Compound & Symmetry & Case & Method & Average volume per atom [Å³ per atom] \\
\hline
cubic ThRhP & F$\bar{4}$3m & - & r2SCAN+SOC & 21.8 \\
orthorhombic W$_2$Mo & Cmcm & (001) in-plane biaxial strain of +2.4% & GGA-PBEsol & 16.0 \\